DFT results

r²SCAN run on Sr₂Rh₃IrGe₄ (space group P4̄m2, No. 115) finished: electron occupation of the 4d subshell per rhodium atom = 8.4, band center ε_4d − EF of occupied Rh states = -3.00 eV, electron occupation of the 5d subshell per iridium atom = 8.2, band center ε_5d − EF of occupied Ir states = -3.23 eV, electron occupation of the 4s subshell per germanium atom = 1.5, band center ε_4s − EF of occupied Ge states = -9.22 eV